| Compound | Space group | System | Method | Result | experiment |
|---|---|---|---|---|---|
| hcp In | P63/mmc | - | PET-MAD-S 1.6 (machine-learned potential) | highest zone-center phonon frequency of the computed cell 113.8 cm^-1 | - |
| Na$_2$O | P4$_2$/mnm, #136 | - | HSE | highest zone-center phonon frequency of the computed cell 401.5 cm^-1 | - |
| ordered Zn$_{0.5}$Hg$_{0.5}$Se$_{0.25}$S$_{0.5}$Te$_{0.25}$ | Pm, #6 | - | PET-OMat-S (machine-learned potential) | highest zone-center phonon frequency of the computed cell 267.5 cm^-1 | - |
| AuCaSbSr | I-4m2, #119 | - | N12-SX | highest zone-center phonon frequency of the computed cell 196.0 cm^-1; Sr$_2$AuSb–Ca$_2$AuSb mixing energy (Fm-3m endmembers as reference) 15.04 meV per atom | - |
| Cs$_6$OSTe | P3m1, #156 | - | r²SCAN | highest zone-center phonon frequency of the computed cell 230.2 cm^-1 | - |
| O$_{16}$Ta$_3$VZn$_6$ | Cm, #8 | - | r²SCAN | highest zone-center phonon frequency of the computed cell 876.0 cm^-1; Zn$_3$V$_2$O$_8$–Zn$_3$Ta$_2$O$_8$ mixing energy (Cmce endmembers as reference) -0.359 meV per atom | - |
| AgAlSiTe2Se2 | C2 | - | r2SCAN+D4 | highest zone-center phonon frequency of the computed cell 390.5 cm^-1 | - |
| rock-salt GeSe | Fm-3m, #225 | - | optB88-vdW | highest zone-center phonon frequency of the computed cell 97.36 cm^-1 | - |
| BiSb3S4O4 | Amm2 | - | MACE-MPA-0 (machine-learned potential) | highest zone-center phonon frequency of the computed cell 514.3 cm^-1 | - |
| ordered AgI$_{0.5}$Cl$_{0.5}$ | P4/mmm, #123 | - | r2SCAN+D3(BJ) | highest zone-center phonon frequency of the computed cell 154.9 cm^-1 | - |
| ordered Zn$_{0.5}$Hg$_{0.5}$S | I-42d, #122 | - | HSE | highest zone-center phonon frequency of the computed cell 311.9 cm^-1 | - |
| In2GaPSb2 | Cm | - | r²SCAN | highest zone-center phonon frequency of the computed cell 335.7 cm^-1 | - |
| BaSrMnWO6 | F-43m | - | HSE | highest zone-center phonon frequency of the computed cell 858.9 cm^-1; largest atomic spin magnetic moment 4.397 μB | - |
| CdSb2 | Pna21 | - | HSE | highest zone-center phonon frequency of the computed cell 186.3 cm^-1 | - |
| Mg3CdS4 | P-43m | - | GGA-PBEsol | highest zone-center phonon frequency of the computed cell 338.2 cm^-1 | - |
| Ba2Bi2O2Te3 | C2/m | - | r²SCAN | highest zone-center phonon frequency of the computed cell 509.5 cm^-1 | - |
| In3GaP4 | Amm2 | - | r2SCAN+D3(BJ)-ATM | highest zone-center phonon frequency of the computed cell 366.1 cm^-1; GaP–InP mixing energy (P42/mnm endmembers as reference) 22.04 meV per atom | - |
| Ba$_2$CaO$_6$Se | Fm-3m, #225 | - | LDA | highest zone-center phonon frequency of the computed cell 729.7 cm^-1 | - |
| MnO | R3m, #160 | in the unit cell of CoO | r²SCAN | highest zone-center phonon frequency of the computed cell 582.0 cm^-1; largest atomic spin magnetic moment 3.870 μB | unstrained MnO (Fm-3m): ordered moment 5 μB (for Mn, neutron diffraction) |
| CaSnSe2 | P4/mmm | - | rVV10 | highest zone-center phonon frequency of the computed cell 171.1 cm^-1 | - |
| Au$_6$GaSiSr$_4$ | Fmm2, #42 | - | PET-MAD-S 1.6 (machine-learned potential) | highest zone-center phonon frequency of the computed cell 315.1 cm^-1 | - |
| Hf$_2$In$_3$Ir$_3$Mg$_3$Zr | Imm2, #44 | - | r²SCAN | highest zone-center phonon frequency of the computed cell 309.5 cm^-1; MgZrIrIn–MgHfIrIn mixing energy (F-43m endmembers as reference) -0.415 meV per atom | - |
| Ag$_2$BaS$_4$Si | I-42m, #121 | - | PET-OMat-S+D3(BJ) (machine-learned potential) | highest zone-center phonon frequency of the computed cell 509.4 cm^-1 | - |
| As$_2$Be$_2$Ra | I4/mmm, #139 | - | GGA-PBEsol | highest zone-center phonon frequency of the computed cell 507.0 cm^-1 | - |
| Sn2Bi2TeS4 | Cm | - | SevenNet-l3i5 (machine-learned potential) | highest zone-center phonon frequency of the computed cell 215.1 cm^-1; Sn$_2$Bi$_2$Te$_5$–Sn$_2$Bi$_2$S$_5$ mixing energy (Cm endmembers as reference) 1.269 meV per atom | - |
| AgAuInY | I-4m2, #119 | - | PET-MAD-S 1.6 (machine-learned potential) | highest zone-center phonon frequency of the computed cell 162.7 cm^-1; YAg$_2$In–YAu$_2$In mixing energy (Fm-3m endmembers as reference) -7.683 meV per atom | - |
| ordered In$_{0.25}$Ga$_{0.75}$As$_{0.5}$P$_{0.5}$ | Amm2, #38 | - | SG4 | highest zone-center phonon frequency of the computed cell 338.9 cm^-1 | - |
| zinc-blende CGe | F-43m, #216 | - | GGA-PBEsol | highest zone-center phonon frequency of the computed cell 661.9 cm^-1 | - |
| černýite (CdCu$_2$S$_4$Sn) | - | - | MACE-MPA-0 (machine-learned potential) | highest zone-center phonon frequency of the computed cell 321.5 cm^-1 | - |
| Ta$_2$Zr | C2/m, #12 | - | PET-OMAD-S (machine-learned potential) | highest zone-center phonon frequency of the computed cell 159.2 cm^-1 | - |
| ordered Al$_{0.5}$In$_{0.5}$NbO$_4$ | P2, #3 | - | HSE | highest zone-center phonon frequency of the computed cell 838.7 cm^-1; InNbO$_4$–AlNbO$_4$ mixing energy (P2/c endmembers as reference) 31.42 meV per atom | - |
| O$_3$SbY | R3m, #160 | - | HSE | highest zone-center phonon frequency of the computed cell 730.4 cm^-1 | - |